Computed values

## bixbyite In2O3 (Ia-3), point defect Se_O, charge +1, spin 1/2, about C1 symmetry, nucleus: In with 6 O at 2.11 to 2.27 Å, 4.48 Å from the atom with the most spin
r²SCAN on HSE06 geometries results
remark: this charge is never the stable one
CQ(¹¹⁵In): 131 MHz
Voronoi spin population of the atom: 0.005 electrons